DFT results

[r2SCAN+rVV10 shifted to the HSE06 gap] Ra(H₂PO₂)₂ (#68): a-axis refractive index at 589 nm = 1.67, real part of the refractive index for E ∥ b at 589 nm = 1.65, refractive index nc at 589 nm = 1.66
[r2SCAN+rVV10 shifted to the HSE06 gap] Sb2Te3 (C2/m): calculated excess of the optical onset over the energy gap = 0.30 eV, direct absorption edge (α = 10 μm⁻¹) = 1.19 eV, linear absorption coefficient (direct transitions, 589 nm) = 88 per μm, photovoltaic efficiency limit of a 0.5 μm film from direct optical transitions = 15.0 %
[r2SCAN+rVV10] Ca(OH)I (C2/m): energy above hull (E_hull) = 0.0 meV atom⁻¹, cohesive energy Ec = 4.25 eV per atom, density = 3.71 g cm⁻³, formation energy with SOC = -2.026 eV per atom
[r2SCAN meta-GGA] ε-Ti2N (P42/mnm): occupation n_3d per Ti atom = 2.8, Ti 3d-band center vs. EF (occupied states) = -2.08 eV, occupation n_2p per N atom = 4.1, N 2p-band center vs. EF (occupied states) = -5.36 eV
[r2SCAN+rVV10] Rb₂LiSrBr₅ (#36): calculated smallest direct band-gap energy Eg,dir = 4.93 eV
[r2SCAN meta-GGA] TaFeRhZn (#216): max. atomic-sphere spin moment ms = 2.01 μB
[r2SCAN shifted to the HSE06 gap] Ca₅Cu₂N₄ (#130): calculated excess of the optical onset over the energy gap = 0.06 eV, direct absorption edge (α = 10 μm⁻¹) = 2.49 eV, linear absorption coefficient (direct transitions, 589 nm) = 4.4 per μm, photovoltaic efficiency limit of a 0.5 μm film from direct optical transitions = 31.3 %
[r2SCAN+U] K₂AgPu₃O₁₂ (#166): magnetization M = 0.1 μB per atom
[r2SCAN meta-GGA] SrPt₂As₂ (#14): occupation n_5d per Pt atom = 9.0, Pt 5d-band center vs. EF (occupied states) = -3.66 eV, occupation n_4s per As atom = 1.7, As 4s-band center vs. EF (occupied states) = -11.55 eV, occupation n_4p per As atom = 3.7, As 4p-band center vs. EF (occupied states) = -4.16 eV
[r2SCAN meta-GGA] Na₂InGaF₆ (#146): me* = 0.80 m_0
[r2SCAN+rVV10] CsDy2Ag3Te5 (Cmcm): effective mass of electrons along the crystallographic a axis = 0.24 m_0, electron effective mass along the c axis = 1.5 m_0, me* along b = 2.1 m_0
[r2SCAN+rVV10] YZrSb (#139): intraband plasma frequency = 3.26 eV, root-mean-square Fermi velocity = 3.27 ×10⁵ m/s, ρλ = 17.5 ×10⁻¹⁶ Ω m², minimum plasma frequency = 2.52 eV, largest principal plasma frequency = 3.58 eV, product of bulk resistivity and mean free path (ρ0λ) along the optimal axis = 14.8 ×10⁻¹⁶ Ω m²